Simulation summary

- monoclinic HgCu2GeS3Te (space group Cm), (010) slab, 7.9-Å-thick slab: rev-vdW-DF2 electron affinity 4.48 eV